compound, method, theoretical VBM–CBM gap [eV]
4H-germanium carbide, HSE06, 2.98